monoclinic HfO₂ (space group No. 14), Al_Hf–Sc_Hf pair, charge -1, spin 1/2, about C1 symmetry, nucleus: Hf with 7 O at 2.03 to 2.28 Å, 3.68 Å from the atom with the most spin
functional: r2SCAN on HSE06 geometries
remark: this charge is never the stable one; the isotropic part lacks core polarization
Hf-177 isotropic HFCC: -4.88 MHz
dipolar ¹⁷⁷Hf hyperfine coupling constant T (A∥ = a_iso + 2T): 0.93 MHz